Calculated properties

Formula, Space group, Method, Remark, Formation energy [eV per atom]
trigonal NbMoSeTe₃, No. 156, DFT-HSE06, doubtful: it includes the strain energy of another functional's geometry, -0.56
tetragonal NaSbW₂O₈, No. 82, DFT-PBEsol, -, -1.98